First-principles data

the reaction cyclo[C(CH3)(CHC(CH3)(O))OSi]* → SiOC(CH3)(CHC(CH3)(O))* on Rh(100) was studied in harmonic transition-state theory on RPBE//rev-vdW-DF2 (remark: further bonds break past the saddle), where its log10 k$_{fwd}$ (s⁻¹) at 200 °C equals -1.0, its log10 k$_{fwd}$ (s⁻¹) at 300 °C equals 1.5, its log10 k$_{fwd}$ (s⁻¹) at 400 °C equals 3.2 and its lg(k$_{rev}$/s⁻¹) at 300 °C equals 3.9. Within PBEsol (partly with r2SCAN force constants) + T-matrix and Boltzmann transport, an interstitial Cl atom (Cl$_{\mathrm{i}}$) in zinc blende BP (defects of charge +1 at 1×10²⁰ cm⁻³, 300 K, single-mode relaxation time approximation, no scattering by free electrons or holes) (remark: the same calculation in r2SCAN missed its lab check on dopants that give free carriers; from a small supercell, whose images affect the defect strongly) is found to have a frequency up to which the spectral thermal conductivity integrates to 50% of κ$_{lat}$ of 3.8 THz and a phonon mean free path Λ corresponding to a normalized cumulative thermal conductivity of 50% of 560 nm. Si on N's site next to interstitial H in β-Si3N4 [P63/m] (on the N site with 3 Si neighbours at a mean 1.74 Å, net spin 1 μB at charge -1 and 0 μB at charge -2, in a metastable form at charge -1) was studied in DD-r2SCAN (remark: one charge is never the lowest (negative U); the pair isn't bound at some charges; such values missed their lab check), where its full width at half maximum of the emission band at 0 K for electron capture at charge -1 equals 0.64 eV and its emission linewidth at 0 K for hole capture by the -2 charge state equals 0.53 eV. Within DD-RSH-CAM, a substitutional Ru impurity at the Mg site (Ru$_{\mathrm{Mg}}$) in Zn$_{3}$MgSe$_{4}$ [P-43m] (alloy with ordered site occupancies) is found to have an emission linewidth at 300 K for hole capture by the -1 charge state of 0.25 eV. Within r2SCAN meta-GGA, an O atom (bonded to 3 Ga at 1.86 to 1.92 Å) in In-Ga-Zn oxide (amorphous, 1:4:1 metal atomic ratio) (pristine, quenched model 3) (remark: such values missed their lab check; a learned potential made the glass) is found to have a C_Q (e²qQ/h) of ¹⁷O of 5.92 MHz and a quadrupole asymmetry parameter η of 0.48. Within HSE06 hybrid DFT, the vacancy–Si complex (V$_{\mathrm{B}}$–Si$_{\mathrm{B}}$) in h-BN [P6$_{3}$/mmc] (at the measured lattice, charge -1, spin 1/2, about C1 symmetry, nucleus: Si with 4 N at 1.64 to 1.92 Å, part of the defect, 4.01 Å from the atom with the most spin) (remark: the isotropic part lacks core polarization) is found to have a ²⁹Si a$_{iso}$ of 0.52 MHz and a ²⁹Si anisotropic hyperfine parameter b (with A∥ = a + 2b) of 0.31 MHz. a vacant Si site near the SiO$_{2}$/Si(001) interface (structural model 3) (site coordinated to 4 Si in the Si layer, 0.5 Å from interface 1, Fermi level at the top of the Si valence band, with respect to elemental Si) was studied in HISS (remark: one site in one model; includes a wider rearrangement of the stack; not checked against measurements), where its ΔE$_{f}$, charge state 0 equals 0.81 eV. Within r2SCAN+rVV10 on rescaled r2SCAN geometries, Cl trapped at a vacancy of N in NbN [P-6m2] (Cl next to 6 Nb and 8 N, including the vacancy's formation, Cl taken from HCl with release of H2, removed N referred to the pure element) (remark: not checked against measurements) is found to have a dissolution energy neglecting zero-point vibrations of 5.32 eV and an impurity solution energy after r2SCAN zero-point correction of 5.35 eV. The etch step (*O)2Si(OH)2 + HF(g) + NH3(g) → (*O)SiF(OH)2 + *OH + NH3(g) (HF breaking the Si-O back bond, with NH3 as the proton's relay) on hydroxylated (0001) surface of α-quartz SiO$_{2}$ with 9.7 geminal silanol groups nm⁻² (periodic surface cell, 1.44 nm² in area) was studied in transition-state theory on r2SCAN+rVV10 (remark: this method missed its lab check on barriers; a lower path may exist; the products lie above the transition state), where its log10 of the unimolecular rate constant in s⁻¹ at 25 °C, adsorbed state to transition state equals -13.0, its log10 of the unimolecular rate constant in s⁻¹ at 250 °C, adsorbed state to transition state equals -2.0 and its log10 of the unimolecular rate constant in s⁻¹ at 600 °C, adsorbed state to transition state equals 3.9. Within DD-r2SCAN, the Cd–Cd complex (Cd$_{\mathrm{Ga}}$–Cd$_{\mathrm{Ga}}$) in GaN (lowest-energy configuration for each charge state) (remark: the spin is unsure; not checked against measurements) is found to have a relaxation volume in charge state +1 with the Fermi level at the valence band maximum of 17.5 Å³, a charge-state +1 relaxation volume, Fermi level pinned to the conduction band edge of 23.5 Å³, a gradient of formation energy against tensile biaxial strain, (001) plane, charge +1, p-type limit (E$_{F}$ at VBM) of -370 meV/%, a lowest slope of formation energy vs. tensile strain among defect orientations, uniaxial stress along [100], charge +1, Fermi level at the valence band maximum of -163 meV/% and a maximum strain derivative of the defect formation energy over orientations, uniaxial tension along [100], charge state +1, Fermi level at the VBM of -72 meV/%. Within HSE06 on r2SCAN+rVV10 geometries, barium-doped Hf$_{0.5}$Zr$_{0.5}$O$_{2}$ in the polar Pca2_1 phase, Ba on 3.12% of cation sites with compensating V_O on 1.56% of O sites (polar-phase (001) in-plane lattice, ε$_{∥}$ = +3%, this phase in its lowest-energy epitaxial orientation, single quasirandom Zr$_{16}$Hf$_{15}$BaO$_{63}$ supercell) (remark: not checked against measurements) is found to have a computed E$_{g}$ (counting any defect levels) of 5.4 eV. Within PBEsol on HSE06 geometries, La on Hf's site next to W on Hf's site in HfZrO4 [Pc] (polar orthorhombic phase, Hf and Zr in alternate (001) planes, charge -2, spin 3/2, about C1 symmetry, nucleus: O with 2 Zr at 2.06 to 2.19 Å, 1 W at 2.16 Å and 1 La at 2.47 Å, 2.16 Å from the atom with the most spin) is found to have an isotropic part of the ¹⁷O hyperfine tensor of -2.81 MHz, a uniaxial hyperfine constant b of the oxygen-17 nucleus (A∥ = a + 2b) of 1.41 MHz, an e²qQ/h for ¹⁷O of -1.41 MHz and a net spin within the atom's Voronoi cell of 0.085 electrons. The etch step *InF2 + HF(g) → *InF2-F + H (on 1 O), where F is shared with In and In (HF splitting its H-F bond; once the site has reacted with 2 HF) on clean bixbyite In$_{2}$O$_{3}$(111) surface (simulation box with 1.78 nm² in-plane area) was studied in RPBE//r2SCAN+rVV10 (remark: not checked against measurements; an adsorbed atom ends beneath the surface; other bonds change too), where its E$_{product}$,min − E$_{reactants}$ for the same dissociation, product bonding not necessarily as written equals -0.10 eV. the post-reaction complex of the ligand exchange WOF$_{4}$ + AlI$_{3}$ → WOF$_{3}$I + AlFI$_{2}$ in the gas phase (spin singlet) was studied in ωB97X-D3(BJ) (ωB97X-V for some structures), where its S − S(separated reactants) at 298 K and 1 bar equals -173.8 J/(mol K). Within TASK, a •N≡Ga3 dangling bond with an added F, near the interface of Si$_{3}$N$_{4}$ on polar-face GaN (1.0 Å inside GaN from interface 2, Si$_{3}$N$_{4}$/GaN on the (000-1) N face) (remark: one site in one model; a lower structure may be missing; the passivant doesn't stay bonded at the defect; the defect moves or rebonds away from this site; its depth differs with its charge; the same calculation in HSE06 missed its lab check) is found to have a (-1/-2) charge transition level above the VBM of GaN of 1.09 eV. MgZnO$_{2}$ (Pmc21) with 12.5% of the Zn sites occupied by Mo (2.6×10²¹ cm⁻³) (long-range-ordered alloy, q = 0 dopant with periodic images, r2SCAN lattice of the undoped host, site point group m, no SOC) was studied in HSE06 on r2SCAN geometries (remark: not checked against measurements; the host is distorted throughout the cell; another form is close in energy, and other methods may prefer it; the valence band edge is ill-defined), where its computed mean energy of the lowest majority-channel dopant-induced gap band relative to the valence-band maximum equals 1.95 eV, its computed bottom of the lowest majority-spin impurity band in the gap, above the valence band edge equals 1.69 eV, its computed majority-spin lowest impurity band in the gap, top above the valence band maximum equals 2.02 eV, its occupancy f of the lowest majority-spin impurity band (IB) in the gap equals 100 %, its Mo-projected weight of the lowest spin-majority gap impurity band equals 68 % and its fraction on the neighbours of Mo of the lowest majority-spin impurity band in the gap equals 16 %. An O atom (bonded to 1 In and 3 Zn; 2.73 Å from the defect) at two interstitial H from a split H2 (charge 0; as one H on metal and a hydroxyl; the metals nearest to either H are Zn at 1.9 Å, In at 1.9 Å, Ga at 2.4 Å, In at 2.5 Å and Zn at 3.2 Å) in amorphous InGaZnO4 of low density (4.75 g/cm³) was studied in r2SCAN meta-GGA (remark: not checked against measurements; a learned potential made the glass; with the core hole its sign may differ), where its ΔE$_{B}$(O 1s, initial state) with respect to the pristine-film O average equals 0.20 eV and its ΔE$_{B}$(O 1s, initial state) with respect to the same site in the defect-free cell equals -0.27 eV. F-43m SiGe with [Cd_Si] = 1.5×10²¹ cm⁻³ (6.25% of Si sites) (ordered alloy, neutral dopants in a periodic supercell, undoped r2SCAN lattice parameters, without SOC) was studied in LAK on r2SCAN geometries (remark: not checked against measurements; its carriers are neither clearly free nor bound), where its dopant-induced CB edge shift (host-core reference) equals 0.157 eV, its spectral weight retained by the conduction band edge equals 94 % and its Cd contribution to the conduction band minimum equals 2.2 %. the reaction MoCp(CO)2(NO)* → Mo(CO)2(NO)* + (Cp)* on Mo(110) precovered with 4.6 NH per nm² (slab area 1.75 × 10⁻¹⁴ cm² per cell) was studied in rev-vdW-DF2 (remark: this method missed its lab check on clean surfaces' barriers; the barrier may be far too high, as the path may not begin at the reactant's lowest pose; DFT didn't follow the whole path), where its transition-state energy referenced to the vapor-phase reactant equals -2.79 eV. A Zn atom (bonded to 4 O at 1.95 to 2.01 Å) in In-Ga-Zn oxide (amorphous, 1:3:6 metal atomic ratio) (pristine, quenched model 6) was studied in r2SCAN meta-GGA (remark: such values missed their lab check; a learned potential made the glass), where its ⁶⁷Zn NMR quadrupolar coupling parameter C_Q equals -10.0 MHz and its quadrupole asymmetry parameter η equals 0.62. Within PBEsol ΔSCF on r2SCAN+rVV10 geometries, a C atom (bonded to H and 2 C, and to 2 W of the surface; C-C 1.45 to 1.47 Å, C-surface W 2.37 to 2.52 Å) of intact adsorbed benzotriazole on bare W(110) (coverage 0.88 per nm²) (remark: not checked against measurements) is found to have a core-level C 1s binding-energy shift (relative to C bonded to H and 2 C in gaseous benzotriazole, 1.38 and 1.40 Å from its heavy neighbours, after adding the adsorbate-free surface's work function) of -0.69 eV. Within r2SCAN+rVV10, the etch step (*Ge)GeH2F → *GeF + GeH2(g) (GeH2 leaving) on hydrogen-terminated germanium (111) with one Ge-H bond per top-layer atom (simulation box with 1.25 nm² in-plane area) (remark: its k-points omit Γ, so the gap may be too wide) is found to have a computed band gap of the thin slab before the reaction step, including surface states of 1.49 eV and a computed electronic band gap of the thin slab model at the end of the step, including surface states, with any evolved gas removed of 1.48 eV. Within DD-PBE0 on HSE06 geometries, Ni on Si's site in 3C-SiC [F-43m] (3C polytype, charge 0, spin 1, about Cs symmetry, nucleus: Si with 4 C at 1.88 to 1.90 Å, 3.1 Å from the atom with the most spin, mean of 2 alike) (remark: the isotropic part lacks core polarization) is found to have a ²⁹Si a$_{iso}$ of -6.45 MHz and a ²⁹Si anisotropic hyperfine parameter b (with A∥ = a + 2b) of -0.62 MHz. the vapor-phase conversion of IrH(PF$_{3}$)$_{3}$ into IrH(C$_{2}$H$_{5}$)I(PF$_{3}$)$_{3}$ via CH$_{3}$CH$_{2}$I oxidative addition was studied in ωB97M-V//ωB97X-D3(BJ) (remark: this method missed its lab check on activation energies; backside and radical paths weren't searched), where its ΔH‡(298 K) relative to separated reactants on the singlet surface equals 66.5 kJ mol⁻¹.